{"compound": "MgCdZnSe3", "space_group": "Imm2", "method": "DFT-HSE06", "calculated band-gap energy [eV]": 2.38}
{"compound": "CsNa2AsSe4", "space_group": "I-42m", "method": "DFT-PBEsol", "heat of formation [eV/atom]": -0.71}